crystal & space group & method & total magnetic moment per atom [μB/atom] \\
\hline
RbCu2Si & R-3m & DFT-PBEsol & 0.00 \\